DFT results

r²SCAN predicts that nickel(II) dicyanamide (NiC4N6) (space group P4_2/mnm) has a mean net atomic charge of Ni from Bader analysis of 1.37 e, a mean net atomic charge of C from Bader analysis of 1.78 e and a mean net atomic charge of N from Bader analysis of -1.42 e.

r²SCAN predicts that AgPd2Sr2 (space group C2/c) has a hyperbolic bandwidth of 0.00 eV and an average interband ε₂ between 800 and 2500 nm of 25.

r²SCAN gives B2Ca2Rh5Ti (space group P4/mbm) a Ca 3d projected DOS at the Fermi level (states/eV per Ca atom) of 0.14, a Ti 3d projected DOS at the Fermi level (states/eV per Ti atom) of 0.51, a Rh 4d projected DOS at the Fermi level (states/eV per Rh atom) of 0.21 and a B 2p projected DOS at the Fermi level (states/eV per B atom) of 0.20.

r2SCAN+U gives La2CoMnO6 (space group C2/m) a hole eff. mass (4° from c) of 0.43 m_0, a b-axis hole mass mh,b of 0.50 m_0 and a hole effective mass at 4° from the normal to the bc plane of 9.7 m_0.

r²SCAN gives GaMg2Rh4Sn (space group P4/mmm) a ħω_p of 4.56 eV, a root mean square (RMS) electron velocity on the Fermi surface of 7.42 ×10⁵ m/s, a bulk resistivity × electron mean free path of 21.3 ×10⁻¹⁶ Ω m², a minimum plasma energy ħω_p of 4.47 eV, a highest plasma frequency ωp in any direction of 4.60 eV and a ρλ product along the best axis of 21.1 ×10⁻¹⁶ Ω m².

r2SCAN+rVV10 predicts that B2F8H6N2 (space group P-1) has a conduction-band effective mass at 17° to the b direction of 1.4 m_0, an effective electron mass at 9° to the a direction of 1.6 m_0 and a me* at 18° from the ab-plane normal of 2.2 m_0.

r²SCAN gives Sc2AuAl3 (space group Pmm2) an unscreened plasma energy of the conduction electrons of 4.14 eV, a minimum unscreened ħω_p over polarizations of 3.32 eV, a lowest plasmon frequency of 13.66 eV, a plasmonic FOM (−Re ε/Im ε) at 633 nm of 0.07, a solar absorptance αs (opaque) of 43 % and a luminous transmittance T_lum for a 10 nm thin film of 28 %.

r²SCAN predicts that La3PdAg (space group C2/m) has a DOS at the Fermi level of 0.96 per eV per atom.

r²SCAN gives rhombohedral chromium sesquisulfide an electric field gradient Vzz at S of 3.61 ×10²¹ V/m², a quadrupole asymmetry parameter for sulfur of 0.33, a magnitude of CQ(S) of 6.06 MHz and a highest nuclear quadrupole resonance frequency of sulfur of 3.09 MHz.

r²SCAN gives BrCa2N2 (space group C2/c) a wavelength at the reflectance minimum of 570 nm and a R at the reflectance dip of 10 %.

r²SCAN predicts that Al7Ru5Sc6 (space group P6_3/mcm) has a formation enthalpy of -0.71 eV/atom.

r²SCAN gives Na3PaS6Sc2 (space group C2/m) a magnetic moment of 0.00 μB per atom.

r²SCAN gives Hf2MgNb (space group P4/mmm) a CIE 1976 lightness of 76, a colour parameter a* of -1, a color parameter b* of 3 and a C* (CIELAB color) of 3.

r²SCAN predicts that AgIn2GaSn (space group P4/nmm) has a Sn 5p projected DOS at the Fermi level (states/eV per Sn atom) of 0.38.

r²SCAN gives Ge4Ta3Y2 (space group P2_1/c) a formation enthalpy of -0.71 eV/atom.

r²SCAN gives Cu9ScSn2 (space group R-3m) a N(EF) including spin-orbit coupling of 0.49 per eV per atom.